First-principles data

We ran HSE06 hybrid DFT on magnesium replacing hafnium paired with scandium replacing hafnium in polar orthorhombic HfO₂ (No. 29) (charge 0, spin 1/2, about C1 symmetry, nucleus: O with 2 Hf at 2.05 to 2.07 Å and 1 Sc at 2.16 Å, 2.67 Å from the atom with the most spin) (remark: a lower, rearranged state exists; the electron may be partly the host's own) and found that its smallest-magnitude principal value of the ¹⁷O hyperfine tensor is 0.96 MHz, its ¹⁷O principal hyperfine coupling constant (middle by magnitude) is 1.19 MHz, its ¹⁷O principal hyperfine coupling constant (largest in magnitude) is -23.9 MHz and its core spin-polarisation contribution to A_iso(¹⁷O) is 6.89 MHz.
When an O atom (bonded to 1 H at 0.97 Å and 2 In at 2.08 to 2.19 Å; bonded to the added H; 3.2 Å into the amorphous In2O3 from the interface) at an In vacancy with added 3 H (charge +2; 3.5 Å into the amorphous In2O3 from the interface) in a stack of amorphous HfO2 on amorphous In2O3 is calculated with HSE06 hybrid DFT (remark: one small model of the interface; includes a wider rearrangement of the stack), the oxygen partial atomic charge (IAO scheme, ground state) is -0.79 e.
When a Ga atom (neighbours O at 1.84, 1.88, 1.88 and 1.93 Å; nearest metal Ga at 2.85 Å; 2.32 Å from the defect) at an O vacancy holding one H (charge 0; as H on metal; the missing O was bonded to 1 In and 2 Ga; nearest metals Ga at 1.8 Å, Ga at 2.3 Å, Ga at 3.1 Å, In at 3.4 Å and Ga at 3.5 Å) in amorphous In-Ga-Zn-O (In:Ga:Zn = 1:2:1) is calculated with r2SCAN meta-GGA (remark: not checked against measurements; a learned potential made the glass; this method's Ga and In couplings were 30 to 70% too small in two measured radicals; the isotropic part lacks core polarization; this form is never the stable one in HSE06), the isotropic average Tr(A)/3 of the ⁶⁹Ga hyperfine tensor is 59.6 MHz, the principal value of A(⁶⁹Ga) with the smallest magnitude is 57.0 MHz, the intermediate-magnitude ⁶⁹Ga A-tensor principal component is 58.1 MHz and the principal ⁶⁹Ga hyperfine coupling constant of largest magnitude is 63.7 MHz.
We ran DFT (PBEsol) on the band of the rock of CH3 bonded to Si (the 3rd highest in wavenumber of 3 such; one mode per cell) at the reacting site after the step O-H* + SiMe3(NMe2) → O-SiMe3* + HNMe2 on α-quartz SiO₂(0001) with 9.7 geminal silanols per nm² (in-plane cell area of 1.4 nm²) (remark: not checked against measurements; the product may have lower forms) and found that its infrared intensity per cell for polarization perpendicular to the surface is 14 km/mol.
When a Si atom (bonded to N and H, and to 3 W of the surface) of intact adsorbed SiH3(NiPr2) on bare W(110) (coverage 0.88 per nm²) is calculated with RPBE ΔSCF on r2SCAN+rVV10 geometries (remark: not checked against measurements; partly dissociated, with a bond stretched by over 18%; at best metastable, as a reacted form is lower), the vacuum-referenced Si 2p3/2 BE shift (adsorbate-free substrate's work function added) from the gas-phase SiH₃(NiPr₂) value for Si with bonds to 3 H and N is -1.29 eV.
When calcium replacing aluminum paired with lanthanum replacing aluminum in α-Al₂O₃ (No. 167) (most stable configuration of each charge state) is calculated with r2SCAN meta-GGA (remark: not checked against measurements), the defect relaxation volume in charge state -1 at E_F = E_VBM is 29.6 Å³, the trace of the relaxation volume tensor for q = -1, E_F at the CBM is 21.7 Å³, the change in formation energy per unit tensile biaxial strain in the (001) plane for charge state -1 with the Fermi level at the valence band maximum is -1078 meV/%, the minimum ∂E_form/∂ε over orientations, uniaxial tension along [100] with lateral relaxation, charge state -1, Fermi level at E_v is -406 meV/% and the maximum strain derivative of the defect formation energy over orientations, uniaxial tension along [100], charge state -1, Fermi level at the VBM is -367 meV/%.
When gaseous Zr(OMe)3(OSiMe3) (name: trimethoxo(trimethylsiloxo)zirconium) is calculated with binary-encounter-Bethe (BEB) theory on Hartree-Fock orbitals with an ωB97M-V threshold (remark: not checked against measurements), the electron-impact total ionization cross section (TICS) at 10 eV is 0.0778 Å², the electron-impact total ionization cross section (TICS) at 12 eV is 0.686 Å², the electron-impact total ionization cross section (TICS) at 15 eV is 2.89 Å², the electron-impact total ionization cross section (TICS) at 20 eV is 9.06 Å², the electron-impact total ionization cross section (TICS) at 30 eV is 18.7 Å² and the electron-impact total ionization cross section (TICS) at 50 eV is 27.2 Å².
When an O atom (bonded to Mo; accepting an H bond from O; one of 2 alike) of intact adsorbed MoO2Cl2 on MgO with a hydroxylated (111) face carrying bridging OH at an areal density of 13.1 nm⁻² (surface concentration Γ = 1.09 nm⁻²) is calculated with r2SCAN ΔSCF on r2SCAN+rVV10 geometries (remark: its lab check passed, but had no case like this; a bond of the surface opens), the initial-state contribution to the substrate-referenced oxygen 1s binding-energy shift is 3.20 eV.
We ran transition-state theory on rev-vdW-DF2 with r2SCAN+rVV10's prefactor on a single V adatom on 4H-SiC(0001), with one H on each top Si atom (remark: the same calculation in r2SCAN+rVV10 missed its lab check on barriers) and found that its hop frequency per pathway in the easiest direction at 25 °C is 3.1e+09 s⁻¹, its hop frequency per pathway in the easiest direction at 100 °C is 1.4e+10 s⁻¹, its hop frequency per pathway in the easiest direction at 250 °C is 8.2e+10 s⁻¹ and its hop frequency per pathway in the easiest direction at 400 °C is 2.2e+11 s⁻¹.
We ran rev-vdW-DF2 on the reaction SiHCl3* → SiCl3* + H* on Si-terminated C54-TiSi2(111) precovered with 3.9 (Cp) per nm² (in-plane cell area 1.82 nm²) (remark: this method missed its lab check on clean surfaces' barriers; the layer has a lower arrangement that the search missed; DFT didn't follow the whole path; the saddle is mainly another motion than the bond's breaking; the clean surface's cell may differ in width; the clean surface's value is doubtful; it binds differently on the clean surface) and found that its ΔE_a,app (covered − clean), with gas-phase reference states is 1.79 eV.
When Mn substituting for Ta at a ⟨100⟩ edge dislocation in Ta (No. 229) (b = ⟨100⟩, line direction ⟨011⟩, slip plane (011), defect spacing of 9.3 Å along the line) is calculated with r2SCAN on PBEsol geometries (remark: this method missed its lab check), the E_b to the dislocation, positive if attractive is 1.47 eV.
When an H atom (of a hydroxyl; nearest O at 0.972 and 1.97 Å; its O has Ga at 2.05 Å (which has 6 O), Ga at 2.12 Å (5 O), In at 2.25 Å (5 O)) at an O vacancy holding two H (charge +2; as one H on metal and a hydroxyl; the missing O was bonded to 2 In and 2 Ga; nearest metals Ga at 1.9 Å, Ga at 2.4 Å, In at 2.5 Å, In at 3.0 Å and In at 3.4 Å) in amorphous In-Ga-Zn-O (In:Ga:Zn = 2:3:1) is calculated with LAK on r2SCAN geometries (remark: such values missed their lab check, which had only other elements; a learned potential made the glass), the ²H quadrupole coupling C_Q (eQV_zz/h) is 0.269 MHz and the EFG asymmetry parameter η is 0.04.
When silicon replacing cadmium in ordered Mg₀.₇₅Cd₀.₂₅Te (No. 215) (alloy with an ordered atomic arrangement) is calculated with r2SCAN+rVV10 with HSE06 band edges (remark: spin-orbit coupling matters here, and is left out; the host's gap may be too narrow), the (+1/+2) double donor level above the valence band is 1.12 eV, the (+1/+2) double donor level below the conduction band is 1.63 eV, the (0/+1) donor level above the valence band is 1.48 eV and the (0/+1) donor level below the conduction band is 1.28 eV.
We ran DFT (PBEsol) on diffusion of interstitial palladium in ZnO (path: the lowest for long-range travel within one plane, charge +1) (remark: a rival form or path lies close; the supercell may bias an open shell's anisotropy; not checked against measurements) and found that its slope of migration energy vs. tensile biaxial strain in the (001) plane is -29 meV/%, its smallest signed change in migration barrier per unit tensile strain over all orientations, uniaxial stress along [100] is -31 meV/% and its (∂E_m/∂ε)_max over orientations, uniaxial stress along [100], tension positive is 40 meV/%.
When the reaction Al(C2H5)Cl2* → Al(C2H5)Cl* + Cl* on Al-terminated NiAl(100) is calculated with harmonic transition-state theory on r2SCAN+rVV10//rev-vdW-DF2 (remark: the same calculation in rev-vdW-DF2 missed its lab check on barriers), the base-10 logarithm of the forward reaction rate constant in s⁻¹ at 200 °C is 9.9, the base-10 logarithm of the forward reaction rate constant in s⁻¹ at 300 °C is 10.5, the base-10 logarithm of the forward reaction rate constant in s⁻¹ at 400 °C is 10.9, the log10 of the reverse rate coefficient in s⁻¹ per surface site at 300 °C, for unit coverages of the reacting species is 10.3 and the log10 γ at 300 °C, γ = reaction probability per gas-surface collision is 0.0.
We ran LAK on r2SCAN geometries on an O atom (bonded to 2 In, 1 Ga and 1 Zn at 1.91 to 2.30 Å) in amorphous In-Ga-Zn-O (In:Ga:Zn = 2:1:2) (pristine structure from quench run 7) (remark: such values missed their lab check; a learned potential made the glass) and found that its ¹⁷O quadrupolar coupling constant C_Q is 2.57 MHz.
When an ordered substitutional alloy with Ga occupying 1/16 of the Ge sites in Ge (No. 227) (cell formula Ge₁₅Ga, SG R3m, charge 0, tensile axis [111], other σ_ij = 0) is calculated with RPBE (remark: not checked against measurements; earlier instabilities weren't tested), the theoretical tensile strength, taken at the first true-stress peak is 11.2 GPa, the engineering strain at the peak of the tensile stress–strain curve is 17.5 % and the solute-induced relative change in the host's ideal strength in tension is 2.4 %.
We ran LAK on r2SCAN+rVV10 geometries on 2H-stacked MoTe₂ (P63/mmc) in which bromine substitutes for 2.08% of the tellurium atoms (impurity density 5.4×10²⁰ cm⁻³) (bulk layered crystal, periodic neutral dopants, undoped r2SCAN+rVV10 lattice, site symmetry m, no SOC) (remark: not checked against measurements; another form is close in energy, and other methods may prefer it) and found that its change in VBM energy due to doping, with the host atom cores as reference is -0.027 eV, its band-unfolding weight of the VBM state is 97 %, its atom-projected weight of Br at the valence band edge E_V is 0.1 %, its VBM exchange splitting ΔE_ex (minority − majority) is 0.021 eV, its energy shift of the bottom of the conduction band on doping, with the cores of the host atoms lined up is -0.017 eV and its spectral weight retained by the conduction band edge is 94 %.
When inward transport of oxygen atoms at the (111)-oriented rhodium surface (O coverage 14.2 nm⁻² (8 per cell), least strongly bound atom, lowest-energy subsurface site at depth ≤ 2.15 Å → lowest-energy site at depth 2.15–4.3 Å, others stay on the surface) is calculated with rev-vdW-DF2 (remark: not checked against measurements), the ZPE-uncorrected overall barrier is 1.74 eV, the ΔZPE‡ is -0.04 eV and the pre-exponential factor at 300 °C is 1e+13 s⁻¹.
We ran RPBE on r2SCAN+rVV10 geometries on an orthorhombic (Pca2_1) ZrO₂(111) ferroelectric capacitor with Ru(0001) electrodes at zero bias (6 cation planes thick, hcp Ru strained to fit the film, abrupt single-domain model, polarization counted from cubic fluorite, with 1/2 O added for each outermost cation at its top interface, polarized away from the top interface) (remark: not checked against measurements) and found that its out-of-plane electric field E_z inside the film (negative if antiparallel to P) is -1.2 MV/cm.
When a short-circuited CoAl(110)/wurtzite Ga₀.₆₇Sc₀.₃₃N(0001)/CoAl(110) capacitor (CoAl of CsCl structure type constrained to the film's in-plane cell, ordered alloy 8 cationic layers thick with minority cations along zigzag chains, one domain, sharp interfaces) is calculated with RPBE on r2SCAN+rVV10 geometries (remark: the same calculation in r2SCAN+rVV10 missed its lab check; the electrode is strained by up to 6.6%; includes any change in the interface's bonding), the electron barrier change ΔΦ_n upon polarization switching (away from the electrode minus toward it) is -0.72 eV.
We ran DD-r2SCAN on technetium replacing titanium in rutile TiO₂ (overall spin moment 2 μB when the defect charge is +1, 3 μB when it is 0) (remark: depends on the cell's size) and found that its (0/+1) donor level above the valence band is 1.43 eV and its (0/+1) donor level below the conduction band is 2.05 eV.
We ran r2SCAN+rVV10 on the band of the Ga-O stretch of OH bonded to Ga (4 modes per cell) at the reacting site after the step O-H* + MoO2Cl2 → O-MoO2Cl* + HCl on (110) face of GaAs whose topmost Ga atoms each carry one OH and whose topmost As atoms each carry one H (in-plane cell area of 1.4 nm²) (remark: the product may have lower forms) and found that its harmonic vibrational frequency (intensity-weighted average) is 634 cm⁻¹ and its harmonic vibrational frequency upon H-to-D isotopic substitution is 623 cm⁻¹.
When [Ce(H₃SiO₄)₂(H₂O)₆]⁺ in aqueous solution (square antiprismatic, doublet, ligand bound by 2 O, protonated at O ×6; ligand, in any protonation state: silicate) is calculated with B3LYP-D4/C-PCM with no outer waters, the minimum bond distance r(Ce–O_lig) is 2.314 angstrom, the longest Ce–O_L distance is 2.340 angstrom, the d_min(Ce–OH2) is 2.607 angstrom and the maximum Ce–O distance to coordinated water is 2.801 angstrom.
When an excess Zr atom in non-crystalline Ti₄₇N₃₃O₂₀ (atom relaxed after insertion at the largest voids, unweighted mean over sites) is calculated with r2SCAN meta-GGA (remark: a learned potential made the glass), the q_Bader(Zr) at the lowest-barrier saddle point is 2.06 e, the volume assigned to zirconium by Bader partitioning at the transition state of the lowest-activation-energy hop is 12.9 Å³, the Zr magmom at the transition state of the easiest hop is 0 Bohr magnetons and the shortest interatomic distance to Zr at the saddle point of the minimum-barrier jump is 2.06 angstrom.
We ran r2SCAN meta-GGA on interstitial Ag in Dy2O3 (Ia-3) and found that its closest silver–oxygen distance, charge state +3 is 2.23 angstrom and its closest silver–oxygen distance, charge state +2 is 2.23 angstrom.
When the phosphorus interstitial in ordered Mg₀.₂₅Zn₀.₇₅Se (No. 215) (alloy with an ordered atomic arrangement) is calculated with HSE06 hybrid DFT (remark: a lower state may be missing; this method missed its lab check), the lowest charge state that is stable is -1 e.
When an O atom (bonded to 3 Zn at 1.82 to 1.91 Å) in Ga-Zn-O in the amorphous phase (Ga:Zn at. ratio 1:5) (pristine structure from quench run 7) is calculated with r2SCAN with semicore states (remark: such values missed their lab check; a learned potential made the glass), the ¹⁷O quadrupolar coupling constant C_Q is 4.47 MHz.
When Mo(CH2CHCH2)Cp(CO)2 adsorbed on Mo(321) precovered with 6.6 CO per nm² (in-plane cell area 1.67 nm²) is calculated with rev-vdW-DF2 (remark: an adsorbate's ring lies on the surface, and has nearly left its metal), the q_ads (Bader) is -2.82 e, the ΔΦ (after minus before adsorption) is -0.22 eV and the largest harmonic frequency of the adsorbed species is 3150 cm⁻¹.
We ran r2SCAN meta-GGA on an O atom (bonded to 1 Ga and 3 Zn; 3.13 Å from the defect) at an O vacancy holding one H (charge -1; as H on metal; the missing O was bonded to 1 Ga and 2 Zn; nearest metals Zn at 1.3 Å, Zn at 2.0 Å, Ga at 2.7 Å, Ga at 3.2 Å and Ga at 3.4 Å) in Ga-Zn-O in the amorphous phase (Ga:Zn at. ratio 1:2) (remark: not checked against measurements; a learned potential made the glass; metals trap two of the electrons, and in HSE06 such forms are almost never as stable as charge +1; without the cell's charged background, about 0.2 eV higher per unit of positive charge; with the core hole its sign may differ) and found that its initial-state O 1s core-level binding energy shift relative to the O average in the defect-free film is 0.47 eV and its O 1s binding energy shift without final-state effects, relative to the same atom in the absence of the defect is -0.01 eV.
When the reactant complex of the gas-phase ligand exchange BHBr2 + BH3 → BH2Br + BH2Br (spin-zero state) is calculated with PBE0-D3(BJ)//ωB97X-D3(BJ) (remark: not checked against measurements), the enthalpy relative to the separated reactants at 298 K is -124.1 kJ mol⁻¹.
When zinc-blende-phase Al₀.₇₅Sc₀.₂₅N alloyed with As on 8.33% of the anion sublattice (unstressed, disorder represented by a single Al₃₆Sc₁₂N₄₄As₄ quasirandom cell) is calculated with HSE06 on r2SCAN+rVV10 geometries (remark: this method missed its lab check), the calculated electronic band gap (counting any defect levels) is 2.5 eV.